Calculated properties

At the r2SCAN+rVV10 level, a surface Ru atom (bonded to 9 Ru, and to O of the adsorbate; 1.2 Å below the adsorbate-free surface's top heavy atom) beside intact adsorbed HCOOH on (2×2)-O_hcp/Ru(0001) at θ_O = 0.25 (adsorbate coverage of 0.99 per nm²) shows a shortest bond length Ru-Ru of 2.58 Å, a longest bond length Ru-Ru of 2.72 Å and a bond length Ru-O (to the adsorbate) of 2.15 Å.